DFT results

[PET-OMat-S (machine-learned potential)] NaIrPb₂O₆ (space group R3, #146), neutral lead antisite on the sodium site (PbNa), 40 atoms per supercell, pure elements as reference: formation energy = 1.2 eV
[PET-MAD-S 1.6 (machine-learned potential)] HfZrBi (space group I4mm), neutral Zr vacancy, 27-atom cell, from the pure elements: formation energy = 2.0 eV
[DFT-PBEsol] ScCoPdZn (space group F-43m), neutral Sc-on-Zn antisite, 32-atom cell, from the pure elements: formation energy = -0.1 eV
[DFT-r2SCAN] Y₃TiGa₁₂ (space group P4/mmm, #123), neutral gallium vacancy (VGa) (site 3 of 5), 32 atoms per supercell, pure elements as reference: formation energy = 0.6 eV